Computed values

| Formula | System | Method | Remark | Result |
|---|---|---|---|---|
| isolated neutral F–Ti atom pair | lowest-energy state found, with respect to the isolated atoms | scalar-relativistic r2SCAN | not checked against measurements; r2SCAN's free Ti atom has a configuration that isn't the lowest in CCSD(T) | interatomic potential at 0.7 Å 136.2 eV; interatomic potential at 0.8 Å 78.05 eV; interatomic potential at 0.9 Å 46.20 eV; interatomic potential at 1 Å 27.17 eV; interatomic potential at 1.1 Å 14.72 eV; interatomic potential at 1.2 Å 6.319 eV |
| isolated neutral Mg–Nb atom pair | lowest-energy state found, with respect to the isolated atoms | scalar-relativistic PBE0 | not checked against measurements | interatomic potential at 0.5 Å 996.5 eV; interatomic potential at 0.6 Å 552.6 eV; interatomic potential at 0.7 Å 328.3 eV; interatomic potential at 0.8 Å 210.3 eV; interatomic potential at 0.9 Å 142.0 eV; interatomic potential at 1 Å 97.16 eV |
| isolated neutral S–Bi atom pair | lowest-energy state found, with respect to the isolated atoms | scalar-relativistic PBE0 | not checked against measurements | interatomic potential at 0.7 Å 660.9 eV; interatomic potential at 0.8 Å 403.5 eV; interatomic potential at 0.9 Å 253.6 eV |
| isolated neutral Cl–Y atom pair | lowest-energy state found, with respect to the isolated atoms | scalar-relativistic PBE0 | not checked against measurements | interatomic potential at 1.1 Å 82.80 eV; interatomic potential at 1.2 Å 55.61 eV; interatomic potential at 1.3 Å 37.02 eV; interatomic potential at 1.4 Å 23.43 eV; interatomic potential at 1.5 Å 14.10 eV; interatomic potential at 1.6 Å 7.597 eV |
| isolated neutral Y–Cs atom pair | lowest-energy state found, with respect to the isolated atoms | scalar-relativistic CCSD(T) | not checked against measurements | interatomic potential at 0.8 Å 637.7 eV; interatomic potential at 0.9 Å 413.9 eV; interatomic potential at 1 Å 281.4 eV; interatomic potential at 1.1 Å 195.4 eV; interatomic potential at 1.2 Å 137.1 eV; interatomic potential at 1.3 Å 97.85 eV |
| isolated neutral Zr–Cd atom pair | lowest-energy state found, with respect to the isolated atoms | scalar-relativistic PBE0 | not checked against measurements | interatomic potential at 1.3 Å 61.49 eV; interatomic potential at 1.4 Å 41.83 eV; interatomic potential at 1.5 Å 28.78 eV; interatomic potential at 1.6 Å 19.93 eV; interatomic potential at 1.8 Å 9.431 eV; interatomic potential at 2 Å 4.264 eV |
| isolated neutral B–Cr atom pair | lowest-energy state found, with respect to the isolated atoms | scalar-relativistic Hartree-Fock | not checked against measurements | interatomic potential at 0.8 Å 56.73 eV; interatomic potential at 0.9 Å 34.35 eV; interatomic potential at 1 Å 21.47 eV; interatomic potential at 1.1 Å 14.21 eV; interatomic potential at 1.2 Å 9.852 eV; interatomic potential at 1.3 Å 6.959 eV |
| isolated neutral Cr–W atom pair | lowest-energy state found, with respect to the isolated atoms | scalar-relativistic r2SCAN | not checked against measurements | interatomic potential at 0.7 Å 662.2 eV; interatomic potential at 0.8 Å 368.6 eV; interatomic potential at 0.9 Å 209.4 eV |
| an isolated pair of neutral I and Hf atoms | lowest electronic state found, relative to the separate atoms | scalar-relativistic LDA | not checked against measurements; lacks spin-orbit coupling, which matters here | interatomic potential at 1.1 Å 191.6 eV; interatomic potential at 1.2 Å 126.8 eV; interatomic potential at 1.3 Å 84.87 eV; interatomic potential at 1.4 Å 57.06 eV; interatomic potential at 1.5 Å 37.93 eV; interatomic potential at 1.6 Å 24.50 eV |
| an isolated pair of neutral Cd and Pt atoms | lowest electronic state found, relative to the separate atoms | scalar-relativistic PBE0 | not checked against measurements | interatomic potential at 0.9 Å 463.4 eV; interatomic potential at 1 Å 293.0 eV |
| isolated neutral Sn–Lu atom pair | lowest-energy state found, with respect to the isolated atoms | scalar-relativistic r2SCAN | not checked against measurements | interatomic potential at 1.5 Å 33.65 eV; interatomic potential at 1.6 Å 22.22 eV; interatomic potential at 1.8 Å 9.310 eV; interatomic potential at 2 Å 3.307 eV; interatomic potential at 2.2 Å 0.231 eV; interatomic potential at 2.4 Å -1.329 eV |
| isolated neutral Cu–Nb atom pair | lowest-energy state found, with respect to the isolated atoms | scalar-relativistic PBE0 | not checked against measurements | interatomic potential at 2.2 Å -1.274 eV |